Simulation summary

ZnN6 (zinc nitride) (P2_1/c, #14), (001) in-plane biaxial strain of +2% / PET-MAD-S 1.6+D3(BJ) (machine-learned potential) / energy relative to the unstrained cell 1.305 meV/atom / mean in-plane stress, positive in tension 0.745 GPa
wurtzite InP, (11-20) in-plane biaxial strain of -0.8% / GFN1-xTB (tight binding) / energy relative to the unstrained cell 1.265 meV/atom / mean in-plane stress, positive in tension -0.930 GPa
cubic perovskite CsYbCl3, +1.6% [110] uniaxial strain / PBEsol / energy relative to the unstrained cell 0.779 meV/atom / uniaxial stress, positive in tension 0.570 GPa
intermetallic NbRh2Hg (I4/mmm, #139), (001) in-plane biaxial strain of +1% / SevenNet-l3i5 (machine-learned potential) (remark: doubtful: it relaxed to a cell whose proportions differ from the given one's by over 8%) / energy relative to the unstrained cell 0.297 meV/atom / mean in-plane stress, positive in tension 0.244 GPa
KCaBiI6 (P312), +1.6% biaxial strain in the (0001) plane, other dimensions held / r2SCAN / energy relative to the unstrained cell 2.367 meV/atom / mean in-plane stress, positive in tension 0.488 GPa
trigonal Se (P3_121, #152), (0001) in-plane biaxial strain of -2% / PET-OMAD-S+D3(BJ) (machine-learned potential) (remark: doubtful: it relaxed to a cell whose proportions differ from the given one's by over 8%) / energy relative to the unstrained cell 2.888 meV/atom / mean in-plane stress, positive in tension -1.126 GPa
rhombohedral Bi2Se3 (R-3m), -4.5% uniaxial strain along [0001], other dimensions held / rVV10 / energy relative to the unstrained cell 10.48 meV/atom / uniaxial stress, positive in tension -2.701 GPa
HfPt3S8 (hafnium platinum sulfide) (P-3m1, #164), +3% biaxial strain in (0001), no Poisson relaxation / rVV10 / energy relative to the unstrained cell 23.34 meV/atom / mean in-plane stress, positive in tension 5.839 GPa
3R-WS2, applied [1-100]–[11-20] shear of +3% / rev-vdW-DF2 / energy relative to the unstrained cell 4.765 meV/atom / shear stress 2.825 GPa
InAlSb2 (indium aluminum antimonide) (P3m1, #156), (11-20) in-plane biaxial strain of +3% / PBEsol / energy relative to the unstrained cell 15.89 meV/atom / mean in-plane stress, positive in tension 2.614 GPa
AgPS (Pnma, #62), (001) in-plane biaxial strain of -2.4% / PET-OMAD-S (machine-learned potential) / energy relative to the unstrained cell 5.794 meV/atom / mean in-plane stress, positive in tension -1.948 GPa
Pb4SnS3Se2 (Imm2, #44), -3% biaxial strain in (100), no Poisson relaxation / LDA / energy relative to the unstrained cell 23.52 meV/atom / mean in-plane stress, positive in tension -5.176 GPa
Ba2HfZrO6 (Fm-3m), -3% biaxial strain in the (001) plane / PBEsol / energy relative to the unstrained cell 35.02 meV/atom / mean in-plane stress, positive in tension -13.54 GPa
intermetallic NbPt2 (Immm, #71), applied [100]–[001] shear of +4.5% / PET-OMAD-S (machine-learned potential) / energy relative to the unstrained cell 7.319 meV/atom / shear stress 3.316 GPa
wurtzite BeS, (0001) in-plane biaxial strain of +1% / r2SCAN / energy relative to the unstrained cell 2.005 meV/atom / mean in-plane stress, positive in tension 2.294 GPa
gamma-Ge3N4 (Fd-3m), +3% uniaxial strain along [111] / PBEsol+D3(BJ) / energy relative to the unstrained cell 13.68 meV/atom / uniaxial stress, positive in tension 15.05 GPa